Computed values

1. Mg2Y4GeSb3 (Amm2, orthorhombic): r²SCAN+rVV10 (remark: doubtful: it includes the strain energy of another functional's geometry) formation energy referenced to the P4/mbm phases of MgY2Ge2 and MgY2Sb2 42.62 meV/atom